Calculated properties

Crystal, Case, Method, Remark, "Final-state energy with products adsorbed, relative to reactants at infinite separation [eV]"
bare Cu(111), "reaction Ru(EtCp)2 → C14H17Ru* + H* (by C-H scission; Ru(EtCp)2 = bis(ethylcyclopentadienyl)ruthenium) at a full inhibitor layer of benzenethiol (bound by PhSH → C6H5S* + ½ H2; 5.4 per nm²), less one molecule per cell,, 1.48 nm² cell", optB88-vdW//r²SCAN+rVV10, "not checked against measurements; the inhibitors move aside, over an unknown barrier", 1.98